Simulation summary

Cd2SnZnO4 (P2/m), at 16 GPa by r²SCAN → reflectance at 589 nm 23.45 %, real part of the complex refractive index at 589 nm 2.279, extinction coefficient k at 589 nm 1.076, real part of the complex refractive index at 193 nm 1.867, extinction coefficient k at 193 nm 1.111
WAu5 (P-62m) by r²SCAN → reflectance at 589 nm 50.11 %, real part of the complex refractive index at 589 nm 3.676, extinction coefficient k at 589 nm 2.759, extinction coefficient k at 193 nm 2.060
La4NiPt3Sn2 (Cm), +2% biaxial strain in the (010) plane by GGA-PBEsol → reflectance at 589 nm 52.48 %, real part of the complex refractive index at 589 nm 3.032, extinction coefficient k at 589 nm 3.043, real part of the complex refractive index at 193 nm 1.153, extinction coefficient k at 193 nm 2.137
ZrHf2Al4 (I4/mmm) by AM05 → reflectance at 589 nm 50.61 %, real part of the complex refractive index at 589 nm 3.391, extinction coefficient k at 589 nm 2.860, real part of the complex refractive index at 193 nm 1.449, extinction coefficient k at 193 nm 2.648
Ti2NbMn3 (P4/mmm) by MS-B86bl → reflectance at 589 nm 56.77 %, real part of the complex refractive index at 589 nm 5.171, extinction coefficient k at 589 nm 3.125, real part of the complex refractive index at 193 nm 0.726, extinction coefficient k at 193 nm 2.600
Hf2IrRhPd2Ga2 (P-4m2) by LDA → reflectance at 589 nm 41.01 %, real part of the complex refractive index at 589 nm 3.160, extinction coefficient k at 589 nm 2.030, real part of the complex refractive index at 193 nm 1.667, extinction coefficient k at 193 nm 2.359
Sc2Ag (I4/mmm) by LDA → reflectance at 589 nm 57.12 %, real part of the complex refractive index at 589 nm 1.924, extinction coefficient k at 589 nm 3.066, real part of the complex refractive index at 193 nm 1.637, extinction coefficient k at 193 nm 2.631
Fe2Ni3Ge (P-3m1) by r²SCAN (remark: doubtful: the cells may differ in a second way, such as a distortion that only some of them made, so their differences needn't come from the stated change) → reflectance at 589 nm 57.50 %, real part of the complex refractive index at 589 nm 2.884, extinction coefficient k at 589 nm 3.472, real part of the complex refractive index at 193 nm 1.747, extinction coefficient k at 193 nm 2.000
TaFeGa5 (P4/mmm), -2.25% biaxial strain in the (001) plane by AM05 → reflectance at 589 nm 50.49 %, real part of the complex refractive index at 589 nm 3.165, extinction coefficient k at 589 nm 2.867, real part of the complex refractive index at 193 nm 1.395, extinction coefficient k at 193 nm 3.071
PbNiBiF (P4/nmm), -0.75% uniaxial strain along [001] by r²SCAN → reflectance at 589 nm 46.57 %, real part of the complex refractive index at 589 nm 3.095, extinction coefficient k at 589 nm 2.530, real part of the complex refractive index at 193 nm 1.023, extinction coefficient k at 193 nm 1.827
L12 Pd3Sn (Pm-3m), +3% biaxial strain in the (111) plane, other dimensions held by r²SCAN → reflectance at 589 nm 68.56 %, real part of the complex refractive index at 589 nm 2.732, extinction coefficient k at 589 nm 4.564, real part of the complex refractive index at 193 nm 1.267, extinction coefficient k at 193 nm 1.731
TiAl3-type Pd3In, +2.4% shear strain between [100] and [001] by GGA-PBEsol → reflectance at 589 nm 62.96 %, real part of the complex refractive index at 589 nm 2.428, extinction coefficient k at 589 nm 3.803, real part of the complex refractive index at 193 nm 1.449, extinction coefficient k at 193 nm 1.433
TiWNiAl5 (P2) by r²SCAN → reflectance at 589 nm 47.40 %, real part of the complex refractive index at 589 nm 3.511, extinction coefficient k at 589 nm 2.520, real part of the complex refractive index at 193 nm 1.791, extinction coefficient k at 193 nm 2.901
PdNi2B (Cmcm) by r²SCAN → reflectance at 589 nm 63.71 %, real part of the complex refractive index at 589 nm 2.243, extinction coefficient k at 589 nm 3.769, real part of the complex refractive index at 193 nm 1.560, extinction coefficient k at 193 nm 1.778
Zr4TaN4 (I4/m) by GGA-PBEsol → reflectance at 589 nm 61.90 %, real part of the complex refractive index at 589 nm 2.795, extinction coefficient k at 589 nm 3.866, real part of the complex refractive index at 193 nm 2.273, extinction coefficient k at 193 nm 1.662
RuRhCo (Pmm2) by r²SCAN → reflectance at 589 nm 75.33 %, real part of the complex refractive index at 589 nm 3.160, extinction coefficient k at 589 nm 5.825, real part of the complex refractive index at 193 nm 0.835, extinction coefficient k at 193 nm 2.152